Simulation summary

Calculations on quartz (silicon dioxide) in P3<sub>2</sub>21 with HSE06@PBE yield a computed band-gap energy of 7.54 eV. Measurements on it find a band gap of 9.0 eV (quartz, approximate).

With DFT-PBE, we obtain for Cd1 Hg1 S1 Te1 in Cm a computed band-gap energy of 0.00 eV.

Calculations on a two-dimensional crystal of Nb1 Se4 W1 in Cm (2 layers) with vdW-DF-cx yield a computed band-gap energy of 0.00 eV.

Calculations on S1 Se3 Sn1 Zr1 in Cm with HSE06@PBE yield a computed band-gap energy of 1.07 eV.

Calculations on lead titanium oxide in R3m with optB88-vdW yield a computed band-gap energy of 2.27 eV.

With DFT-r2SCAN, we obtain for the (11-20) facet of As1 In5 P2 Sb2 in R3m (8.7 Å film) a computed band-gap energy of 1.18 eV.

With DFT-PBE, we obtain for the (001) surface of monoclinic AlNbO4 in C2/m (6.2 Å film) a computed band-gap energy of 3.73 eV.

Calculations on a (001) film of VPt2 (about 13 Å thick) with rev-vdW-DF2 yield a computed band-gap energy of 0.00 eV.